Calculated properties

We ran PBEsol on HSE06 geometries on the (Hf_Al + Vac_Al) complex in 2H-aluminum nitride (charge -1, spin 1/2, about C1 symmetry, nucleus: Al with 4 N at 1.87 to 1.89 Å, 1.87 Å from the atom with the most spin) (remark: the isotropic part lacks core polarization) and found that its ²⁷Al Fermi contact coupling A_iso is -21.7 MHz and its ²⁷Al dipolar hyperfine coupling b (A_∥ = a_iso + 2b) is 1.16 MHz.
We ran r2SCAN on HSE06 geometries on the (C_Al + C_O) complex in α-aluminum oxide (space group R-3c, rhombohedral) (charge 0, spin 1/2, about C1 symmetry, nucleus: Al with 5 O at 1.84 to 2.00 Å and 1 C at 2.06 Å, 2.06 Å from the atom with the most spin) (remark: the isotropic part lacks core polarization) and found that its ²⁷Al Fermi contact coupling A_iso is 51.8 MHz and its ²⁷Al dipolar hyperfine coupling b (A_∥ = a_iso + 2b) is 8.24 MHz.